Calculated properties

## tetragonal Ca$_{2}$Au$_{4}$Al$_{3}$Sn (P$\bar{4}$m2, No. 115)
r²SCAN results
reflectance trough wavelength: 400 nm
reflectance at the dip minimum: 48 %

## hexagonal Y$_{3}$Ir$_{2}$PdAl$_{3}$ (P$\bar{6}$2m, No. 189)
r²SCAN results
reflectance trough wavelength: 580 nm
reflectance at the dip minimum: 43 %

## monoclinic Y$_{4}$PtTeSe$_{2}$ (P2/m, No. 10)
r²SCAN+rVV10 results
reflectance trough wavelength: 430 nm
reflectance at the dip minimum: 24 %

## shandite-type Ni3Sn2S2 (R-3m)
r²SCAN results
reflectance trough wavelength: 480 nm
reflectance at the dip minimum: 42 %

## tetragonal ScRhAu$_{2}$ (I4/mmm, No. 139)
r²SCAN results
reflectance trough wavelength: 690 nm
reflectance at the dip minimum: 49 %

## orthorhombic Ru$_{2}$RhAl$_{3}$ (Cmmm, No. 65)
r²SCAN results
reflectance trough wavelength: 600 nm
reflectance at the dip minimum: 32 %

## cubic ZrRh$_{3}$B (Pm$\bar{3}$m, No. 221)
r²SCAN results
reflectance trough wavelength: 580 nm
reflectance at the dip minimum: 44 %

## cubic BaMg$_{3}$Cu (Pm$\bar{3}$m, No. 221)
r²SCAN results
reflectance trough wavelength: 510 nm
reflectance at the dip minimum: 53 %

## TaVRu2 (P4/mmm)
r²SCAN results
reflectance trough wavelength: 620 nm
reflectance at the dip minimum: 58 %

## Pd2TaIn (P4/mmm)
r²SCAN results
reflectance trough wavelength: 460 nm
reflectance at the dip minimum: 41 %

## cubic MgTiAuZn (F$\bar{4}$3m, No. 216)
r²SCAN results
reflectance trough wavelength: 400 nm
reflectance at the dip minimum: 34 %

## cubic Sc$_{12}$Pd$_{6}$Bi (Im$\bar{3}$, No. 204)
r²SCAN results
reflectance trough wavelength: 420 nm
reflectance at the dip minimum: 37 %